Computed values

Compound  System  Theory  Change in supercell dipole along the outward surface normal, from the pre-reaction surface to the post-reaction surface free of gaseous products [e Å]
Si(110) with a monolayer of H (one on each outermost Si atom)  etch step (*Si)(*SiH)2SiF + HF(g) + HF(g) → (*SiH)2SiF2 + *SiH + HF(g) (HF breaking the Si-Si back bond, with a second HF as the proton's relay), supercell cross-section 1.25 nm²  r²SCAN+rVV10  -0.15